Simulation summary

BiZnTi4 [Cmmm, No. 65] was studied in r2SCAN, where its cell volume per atom equals 17.9 Å^3/atom.

Within r2SCAN, Sn2ZnAuSr2 [P-6m2, No. 187] is found to have an unscreened free-carrier plasma energy ħω_p of 3.45 eV, a smallest principal value of unscreened ħω_p of 1.07 eV, a lowest plasmon energy of 11.01 eV, a solar absorptance of an opaque sample of 50 %, a visible light transmittance of a 10 nm film of 29 % and a bandwidth of hyperbolic dispersion of 0.35 eV.

Within r2SCAN, AgPdBa6 [R-3, No. 148] is found to have a C15 of 1.2 GPa.

Within r2SCAN, InHfSc3 [P2_1/m, No. 11] is found to have a Fermi-level DOS including spin-orbit effects of 0.81 per eV per atom.

Within r2SCAN, Zr6IrCu5 [Cmmm] is found to have a closest Zr–Cu contact distance of 2.77 Å and a closest Zr–Ir contact distance of 2.82 Å.

Within r2SCAN, CaSrOTe [P4/nmm, No. 129] is found to have a m_e* (DOS) of 0.43 m₀, an effective density of states in the conduction band at 300 K of 7.2e+18 per cm³, an energy separation to the next conduction band of 0.61 eV, a hole effective mass of 0.76 m₀, a hole density-of-states effective mass of 2.3 m₀ and an effective density of states in the valence band at 300 K of 8.9e+19 per cm³.

Ca3Te2Se [P-3m1, No. 164] was studied in r²SCAN+rVV10, where its m_h* (ab plane) equals 0.49 m₀ and its effective mass of holes in the c direction equals 0.96 m₀.

Within r2SCAN, In3Cu3Y2Gd [Amm2, No. 38] is found to have a cell volume per atom of 21.1 Å^3/atom.

Within r²SCAN shifted to the HSE06 gap, Zn3HoP3 [P6_3/mmc, No. 194] (remark: 4f levels left out) is found to have a computed E_onset − E_g of 1.32 eV, a direct optical absorption onset E_onset at 10 μm⁻¹ of 2.40 eV, a direct absorption coefficient at 589 nm of 0.83 per μm and a photovoltaic efficiency limit of a 0.5 μm film from direct optical transitions of 5.4 %.

NiAl2Br8 [C2/c] was studied in r²SCAN+U+rVV10, where its closest Al–Br contact distance equals 2.26 Å and its closest Ni–Br contact distance equals 2.56 Å.

Within r²SCAN+rVV10, SnCaBa2Te4 [P2/m, No. 10] is found to have a G-modulus of 21.0 GPa, a Young's modulus E of 53.1 GPa, a Poisson's coefficient ν of 0.26, a crystallographic density D_x of 5.23 g/cm3, an incompressibility K of 37.3 GPa and a universal anisotropy index A^U of 1.8.

Within r2SCAN, Pd5NiSc6 [Immm, No. 71] is found to have an imaginary dielectric function ε_2 (interband only) at 3 eV of 5.2 and an imaginary dielectric function ε_2 (interband only) at 5 eV of 14.